DD-PBE0 on HSE06 geometries gives the In_Hf-Cu_i associate in monoclinic hafnia (charge +1, spin 1/2, about C1 symmetry, nucleus: Cu with 4 O at 1.90 to 1.93 Å, 1 In at 2.51 Å and 1 Hf at 2.58 Å, part of the defect and with the most spin) (remark: transition-metal guests' couplings missed their lab check; much of the isotropic part may be the PAW potential's error; the orbital term is left out, and may be large) a ⁶³Cu isotropic hyperfine constant of -355 MHz. DD-PBE0 on HSE06 geometries gives Ga on Si's site next to Zr on Si's site in α-quartz SiO2 in P3221 (charge 0, spin 1/2, about C1 symmetry, nucleus: Si with 4 O at 1.60 to 1.62 Å, 3.46 Å from the atom with the most spin) (remark: HSE06, which gave the structure, may spread the hole too far) a N↑ − N↓ in the atom's Voronoi cell of 0.000 electrons.